According to DFT-HSE06, the Te adatom defect in free-standing monolayer WS2 (2H phase) (remark: not checked against measurements) has a binding energy of the free neutral atom to the sheet (positive if bound) of 0.54 eV. According to DFT-HSE06, atomic molybdenum adsorbed on suspended monolayer 2H-MoS2 subjected to 2% equibiaxial tension (remark: the same atoms are lower as another defect; not checked against measurements) has a binding energy of the free neutral atom to the sheet (positive if bound) of 0.93 eV. According to rev-vdW-DF2, lithium adatom on free-standing monolayer hexagonal BN (remark: not checked against measurements) has a binding energy of the free neutral atom to the sheet (positive if bound) of 0.17 eV. At the DFT-HSE06 level, the Li adatom defect in free-standing monolayer WSe2 (2H phase) (remark: depends on the cell's size; not checked against measurements) shows a binding energy of the free neutral atom to the sheet (positive if bound) of 1.05 eV.